Calculated properties

Li4MnSbO6 in C2, 121Sb Mössbauer spectrum
functional: r²SCAN
δ$_{IS}$ (Sb, rel. to InSb): 7.76 mm/s
e²qQ for Sb: 2.58 mm/s
principal EFG component V$_{zz}$ at the Sb site: -5.89 ×10²¹ V/m²
Sb quadrupolar asymmetry parameter η$_{Q}$: 0.10

Zr$_{3}$SbSe$_{8}$ in R$\bar{3}$m, no. 166, 121Sb Mössbauer spectroscopy
functional: r²SCAN+rVV10
δ$_{IS}$ (Sb, rel. to InSb): -3.13 mm/s
e²qQ for Sb: 2.11 mm/s
principal EFG component V$_{zz}$ at the Sb site: -4.80 ×10²¹ V/m²
Sb quadrupolar asymmetry parameter η$_{Q}$: 0.01

AmScSb in P4/nmm, 121Sb Mössbauer spectrum
functional: r²SCAN+rVV10
δ$_{IS}$ (Sb, rel. to InSb): 1.77 mm/s
e²qQ for Sb: -0.97 mm/s
principal EFG component V$_{zz}$ at the Sb site: 2.20 ×10²¹ V/m²
Sb quadrupolar asymmetry parameter η$_{Q}$: 0.00

BiCdSb in P3m1, no. 156, 121Sb Mössbauer spectroscopy
functional: r²SCAN+rVV10
δ$_{IS}$ (Sb, rel. to InSb): -1.71 mm/s
e²qQ for Sb: -1.79 mm/s
principal EFG component V$_{zz}$ at the Sb site: 4.07 ×10²¹ V/m²
Sb quadrupolar asymmetry parameter η$_{Q}$: 0.00

Ag$_{4}$SbTe$_{4}$ in C2/m, no. 12, 121Sb Mössbauer spectroscopy
functional: r²SCAN+rVV10
δ$_{IS}$ (Sb, rel. to InSb): -5.39 mm/s
e²qQ for Sb: -1.17 mm/s
principal EFG component V$_{zz}$ at the Sb site: 2.66 ×10²¹ V/m²
Sb quadrupolar asymmetry parameter η$_{Q}$: 0.73

Pd$_{6}$TiSb in P4/mmm, no. 123, 121Sb Mössbauer spectroscopy
functional: r²SCAN
δ$_{IS}$ (Sb, rel. to InSb): 1.10 mm/s
e²qQ for Sb: -1.00 mm/s
principal EFG component V$_{zz}$ at the Sb site: 2.28 ×10²¹ V/m²
Sb quadrupolar asymmetry parameter η$_{Q}$: 0.00

BiPt$_{7}$Sb$_{2}$ in I4/mmm, no. 139, 121Sb Mössbauer spectroscopy
functional: r²SCAN
δ$_{IS}$ (Sb, rel. to InSb): 2.13 mm/s
e²qQ for Sb: 1.79 mm/s
principal EFG component V$_{zz}$ at the Sb site: -4.08 ×10²¹ V/m²
Sb quadrupolar asymmetry parameter η$_{Q}$: 0.00

SbO$_{5}$P in Fddd, no. 70, 121Sb Mössbauer spectroscopy
functional: r²SCAN
δ$_{IS}$ (Sb, rel. to InSb): 8.77 mm/s
e²qQ for Sb: 10.23 mm/s
principal EFG component V$_{zz}$ at the Sb site: -23.3 ×10²¹ V/m²
Sb quadrupolar asymmetry parameter η$_{Q}$: 0.47

BaGeSb in P$\bar{6}$m2, no. 187, 121Sb Mössbauer spectroscopy
functional: r²SCAN+rVV10
δ$_{IS}$ (Sb, rel. to InSb): -1.46 mm/s
e²qQ for Sb: 10.25 mm/s
principal EFG component V$_{zz}$ at the Sb site: -23.4 ×10²¹ V/m²
Sb quadrupolar asymmetry parameter η$_{Q}$: 0.00

BiCrSbO6 in P42nm, 121Sb Mössbauer spectrum
functional: r²SCAN
δ$_{IS}$ (Sb, rel. to InSb): 7.67 mm/s
e²qQ for Sb: 2.67 mm/s
principal EFG component V$_{zz}$ at the Sb site: -6.10 ×10²¹ V/m²
Sb quadrupolar asymmetry parameter η$_{Q}$: 0.02

Ni5SbP in P4/mmm, 121Sb Mössbauer spectrum
functional: r²SCAN
δ$_{IS}$ (Sb, rel. to InSb): 3.49 mm/s
e²qQ for Sb: -0.31 mm/s
principal EFG component V$_{zz}$ at the Sb site: 0.71 ×10²¹ V/m²
Sb quadrupolar asymmetry parameter η$_{Q}$: 0.00

IrPdSbO$_{6}$ in P$\bar{3}$1c, no. 163, 121Sb Mössbauer spectroscopy
functional: r²SCAN
δ$_{IS}$ (Sb, rel. to InSb): 5.71 mm/s
e²qQ for Sb: -2.61 mm/s
principal EFG component V$_{zz}$ at the Sb site: 5.95 ×10²¹ V/m²
Sb quadrupolar asymmetry parameter η$_{Q}$: 0.00